DFT results

Crystal  Symmetry  System  Theory  Remark  Emission peak if radiative (electron capture at charge +1) [eV]
MgZn3Se4  P-43m  Ir_Mg, ordered alloy  r2SCAN with HSE06 band edges  such peaks were too low in GaN  1.32